Calculated properties

Sc3RuC4 [Immm], r2SCAN structure, axes a < b < c / HSE (remark: the lattice has imaginary phonons at 295 K in one or more functionals) / (ρ₀λ)_a, constant mean free path: 18.3 ×10⁻¹⁶ Ω m² / resistivity–mean free path product for transport along b, constant-λ approximation: 18.3 ×10⁻¹⁶ Ω m² / ρλ along the c axis at constant λ: 110 ×10⁻¹⁶ Ω m² / ratio λ/⟨σ⟩ of mean free path to direction-averaged conductivity (constant λ): 25.3 ×10⁻¹⁶ Ω m²